Q: What does rev-vdW-DF2 give for CH₃C(CH)OH* on Ru(10-11) (remark: this method missed its lab check)?
A: The E_f [CH₄(g)/H₂O(g)/H₂(g) reference] is 1.83 eV.

Q: What does transition-state theory on optB88-vdW//r2SCAN+rVV10 give for the reaction O-H* + HfCpCl3 → O-Hf(C5H5)Cl2* + HCl (HfCpCl3 = trichloro(cyclopentadienyl)hafnium) at a full inhibitor layer of (dimethylamino)trimethylsilane (bound by SiMe3(NMe2) + H* → SiC3H9* + C2H7N; 2.5 per nm²) on a-HfO₂ with a surface OH coverage of 6.7 per nm² (1.19 nm² cell, gas at 10 Pa) (remark: not checked against measurements; from a constrained structure, not a true saddle; one patch of a glass that a learned potential made; with estimated vibrations)?
A: The log k (base 10, k in s⁻¹) for the surface reaction from the adsorbed state at 250 °C is -2.9.

Task: estimate the HISS result for interstitial Pt in beta-Si₃N₄ in P6₃/m (net spin 0 μB at charge 0 and 1 μB at charge -1) (remark: one charge is never the lowest (negative U); such values missed their lab check).
Answer: E(q = 0, Req of q = -1) − E(q = 0, Req of q = 0) 1.10 eV, Huang-Rhys parameter for charge state 0, from the relaxed geometry of charge state -1 19, energy of the effective phonon mode at charge 0, 1D configuration coordinate for the 0/-1 transition 52 meV, E(q = -1, Req of q = 0) − E(q = -1, Req of q = -1) 1.13 eV, Huang-Rhys parameter for charge state -1, from the relaxed geometry of charge state 0 19 and energy of the effective phonon mode at charge -1, 1D configuration coordinate for the 0/-1 transition 52 meV

Task: estimate the DFT-r2SCAN result for the complex formed by B replacing Si and a Si vacancy defect in zinc-blende Si₀.₅Ge₀.₅ in F-43m (an ordered alloy, charge -1, Cs symmetry, local vibrational mode: the 2nd highest of 3) (remark: a nearby empty level may soften the modes too much; another spin is lower in r2SCAN).
Answer: harmonic vibrational wavenumber 550 cm^-1, harmonic vibrational frequency (64-site supercell, single k-point) 549 cm^-1 and ω_harm (defect B: ¹¹B → ¹⁰B) 574 cm^-1

Q: What does r2SCAN + Boltzmann transport give for H/Cu(110) (fcc) with one H adatom per cell (108 Å² surface cell) (remark: this method missed its lab check)?
A: The surface diffuseness 1 − p (0 = fully specular) is 0.246, the Δρ·d per surface, thick-film limit, averaged over current directions is 3.24 μΩ cm nm, the resistivity increase due to surface scattering times film thickness, per surface, for thick films carrying current along [1-10] is 2.75 μΩ cm nm, the resistivity increase due to surface scattering times film thickness, per surface, for thick films carrying current along [001] is 3.73 μΩ cm nm, the cross section for diffuse scattering per defect is 14.8 Å² and the excess ρ·t over the clean surface for a normalized defect density of 1 nm⁻² is 1.95 μΩ cm nm.

Q: What does ωB97M-V//ωB97X-D3(BJ) give for gaseous BiH (name: bismuth monohydride) (remark: not checked against measurements)?
A: The vertical ionization potential is 8.01 eV, the vertical electron affinity EA_v is 1.26 eV, the adiabatic electron affinity Eea is 1.27 eV and the vertical photodetachment energy of the anion is 1.27 eV.

Task: estimate the r2SCAN+rVV10 result for one Co atom on free-standing graphene with a six-atom hole (one ring) whose 6 rim atoms are replaced by N (where it lands).
Answer: Bader partial charge of cobalt 1.00 e and nearest-neighbor Co–N distance 2.00 Å

Task: estimate the r2SCAN on HSE06 geometries result for S replacing O in cubic In₂O₃ (charge +3, spin 1/2, about C1 symmetry, nucleus: O with 4 In at 2.20 to 2.26 Å, 2.78 Å from the atom with the most spin) (remark: this charge is never the stable one; in a test radical the isotropic part was over 25% off the all-electron value).
Answer: isotropic hyperfine parameter a for ¹⁷O -23.4 MHz and A_dip(¹⁷O) (A∥ = A_iso + 2A_dip) -22.1 MHz

Task: estimate the r2SCAN-D4/SMD//B3LYP-D4 result for the aqueous reaction H3PO4 + H8O13Si8 (SMILES O[Si]12O[SiH]3O[SiH]4O[SiH]5O[SiH](O3)O[SiH](O[SiH](O5)O[SiH](O4)O1)O2) → H11O17PSi8 (SMILES O=P(O)(O)O[Si]1(O)O[SiH]2O[SiH]3O[SiH](O)O[SiH]4O[SiH](O3)O[SiH](O2)O[SiH](O4)O1) (undissociated molecules at 1 mol/L in pure water, no explicit solvent) (remark: checked against only a few measurements).
Answer: Gibbs free energy of reaction at 25 °C 21.9 kJ/mol

Task: estimate the DFT-PBEsol result for the band of the wag of SiH2 bonded to Cl and Si (one mode per cell) at the reacting site after the step SiH3Cl(g) → SiH2Cl* + H* (at the two atoms of one dimer (bare Si and bare Si)) on clean Si(001)-2×1 (2.4 nm² cell) (remark: the product may have lower forms).
Answer: ω_harm 741 cm^-1

Task: estimate the PBEsol on HSE06 geometries result for the complex formed by P replacing N and interstitial F in GaN (charge 0, spin 1/2, about Cs symmetry, nucleus: Ga with 3 N at 1.91 to 1.93 Å and 1 P at 2.27 Å, 2.27 Å from the atom with the most spin) (remark: this charge is never the stable one; the isotropic part lacks core polarization).
Answer: isotropic hyperfine parameter a(⁶⁹Ga) 133 MHz and dipolar hyperfine coupling T(⁶⁹Ga) (A∥ = A_iso + 2T) 50.2 MHz

Q: What does optB88-vdW//rev-vdW-DF2 give for the reaction cyclo[CH2CH2CHCHCH]* → CpH* + H* on Si-terminated CoSi2(111) (remark: not checked against measurements)?
A: The reaction energy with each species adsorbed separately is 0.17 eV.